Computed values

Calculations on La₂Bi₂In₂O (space group I4/mmm) with hybrid DFT (HSE06) yield a computed band-gap energy of 0.00 eV.

With DFT-PBEsol, we obtain for Ru₄PdGa₅ (space group P4/mmm) a cell volume per atom of 13.5 Å3/atom.